When SrMn(SeO3)2 (001) (space group P21/c, monoclinic) (MnSeO termination above a half layer of O, a half layer of O and O, from the bulk band edges) is calculated with r2SCAN+U, the conduction band minimum below the vacuum level is 1.43 eV.
We ran hybrid DFT (HSE06) on LiYW2O8 (100) (space group P2/c, monoclinic) (a half layer of Li termination above O, from the bulk band edges) and found that its conduction band minimum below the vacuum level is 3.22 eV.
We ran DFT (r2SCAN) on SrCa5O6 (111) (space group C2/m, monoclinic) (Ca2O2 termination above SrCaO2, from the bulk band edges) and found that its conduction band minimum below the vacuum level is 0.18 eV.
When Y11Nb3O24 (12-1) (space group P1, triclinic) (5 O termination above 4 O, from the bulk band edges) is calculated with DFT (r2SCAN), the conduction band minimum below the vacuum level is 2.56 eV.
We ran hybrid DFT (HSE06) on Ca2BiFeO6 (110) (space group C2/m, monoclinic) (a half layer of Bi termination above O, from the bulk band edges) and found that its conduction band minimum below the vacuum level is 2.82 eV.
When Bi6SeO12 (10-11) (space group R-3, rhombohedral) (O termination above Se, from the bulk band edges) is calculated with hybrid DFT (HSE06), the conduction band minimum below the vacuum level is 3.60 eV.
We ran DFT (r2SCAN) on cubic perovskite CsSrF3 (110) (a half layer of F termination above CsSrF, from the bulk band edges) and found that its conduction band minimum below the vacuum level is 0.70 eV.
We ran DFT (r2SCAN) on Ag5SiO4 (100) (space group Pnnm, orthorhombic) (2 Ag termination above Ag2O, from the bulk band edges) and found that its conduction band minimum below the vacuum level is 4.55 eV.
When SrBON (001) (space group P21/c, monoclinic) (O termination above O and Sr2B2N, from the bulk band edges) is calculated with DFT (r2SCAN), the conduction band minimum below the vacuum level is 1.22 eV.
When Sb2S6O21 (011) (space group P-1, triclinic) (2 O termination above O, from the bulk band edges) is calculated with hybrid DFT (HSE06), the conduction band minimum below the vacuum level is 3.52 eV.
When the (110) surface of HfMoO4 (space group C2/m) (ending in O over Mo, from the bulk band edges) is calculated with hybrid DFT (HSE06), the conduction band minimum below the vacuum level is 4.45 eV.
When PbTi2O5 (011) (space group Pmmn, orthorhombic) (O termination above Pb, from the bulk band edges) is calculated with DFT (r2SCAN), the conduction band minimum below the vacuum level is 3.21 eV.
We ran DFT (r2SCAN) on ordered K1.5Na0.5SO4 (10-10) (space group P-3m1, trigonal) (a half layer of KNa termination above 2 O, from the bulk band edges) and found that its conduction band minimum below the vacuum level is -1.03 eV.
When NiSiO3 (100) (space group C2/c, monoclinic) (a half layer of Ni termination above 2 O, from the bulk band edges) is calculated with hybrid DFT (HSE06), the conduction band minimum below the vacuum level is 1.48 eV.
We ran r2SCAN+rVV10 on olivine-type Mg2SnSe4 (010) (a half layer of MgSe2 termination above MgSnSe2, from the bulk band edges) and found that its conduction band minimum below the vacuum level is 3.97 eV.
When Ba2Mg2P3 (001) (space group C2/m, monoclinic) (P termination above Ba, from the bulk band edges) is calculated with r2SCAN+rVV10, the conduction band minimum below the vacuum level is 2.40 eV.
When Cu2HgSiSe4 (112) (space group I-42m, tetragonal) (Se termination above Cu2HgSi, from the bulk band edges) is calculated with DFT (r2SCAN), the conduction band minimum below the vacuum level is 5.72 eV.
As measured, Sn2S3 (Pnma) has an electron affinity of 3.56 eV (single crystal, 300 K, XPS and IPES). We ran hybrid DFT (HSE06) on Sn2S3 (100) (space group P21/m, monoclinic) (Sn termination above S, from the bulk band edges) and found that its conduction band minimum below the vacuum level is 4.04 eV.
When the (001) surface of Nd3Si2S8Br (space group C2/c) (ending in Si over S, from the bulk band edges) is calculated with DFT (r2SCAN) (remark: 4f levels left out), the conduction band minimum below the vacuum level is 3.30 eV.
When orthorhombic ZrMo2O8 (010) (a half layer of O termination above O, Mo, 2 O, Zr, a half layer of O and O, from the bulk band edges) is calculated with hybrid DFT (HSE06), the conduction band minimum below the vacuum level is 6.52 eV.
When the (110) surface of pyrite-type ZnSe2 (space group Pa-3) (ending in Se over Zn2Se2, from the bulk band edges) is calculated with DFT (r2SCAN), the conduction band minimum below the vacuum level is 4.05 eV.
When the (10-1) surface of UO2(SeO3) (space group P21/m) (ending in 2 O over O2Se, from the bulk band edges) is calculated with r2SCAN+rVV10, the conduction band minimum below the vacuum level is 5.87 eV.
We ran DFT (r2SCAN) on the (101) surface of ZnCoPdO4 (space group Imma) (ending in half a plane of Co over Zn, from the bulk band edges) and found that its conduction band minimum below the vacuum level is 4.09 eV.
When Rb2HgSnTe4 (110) (space group I-42m, tetragonal) (a half layer of Rb termination above Te, from the bulk band edges) is calculated with hybrid DFT (HSE06), the conduction band minimum below the vacuum level is 2.43 eV.